Simulation summary

Crystal, Case, Method, Ta–O distance to the leaving group [Å]
first intermediate in the aqueous cleavage of the Ta-O bond of TaO(OH)2-OTaO(OH)2 (a cluster model of Ta2O5) by oxalic acid, "3 further explicit waters, etchant at 1 mol/L, a path on which the metal first binds the new group; at this point: with the bond whole and a new group other than water on the metal", B3LYP-D4/C-PCM, 1.939